When Ca2Zn3Ge (Pmc21) is calculated with r2SCAN meta-GGA, the single-crystal elastic constant C11 is 122 GPa, the single-crystal elastic constant C12 is 44.4 GPa, the single-crystal elastic constant C13 is 23.6 GPa, the single-crystal elastic constant C22 is 96.4 GPa, the single-crystal elastic constant C23 is 28.2 GPa and the single-crystal elastic constant C33 is 96.2 GPa.
We ran r2SCAN meta-GGA on rhombohedral Ta2W4Mo (R-3m) and found that its single-crystal elastic constant C11 is 443 GPa, its single-crystal elastic constant C12 is 190 GPa, its single-crystal elastic constant C13 is 214 GPa, its single-crystal elastic constant C33 is 393 GPa, its single-crystal elastic constant C44 is 142 GPa and its single-crystal elastic constant C14 is -16.2 GPa.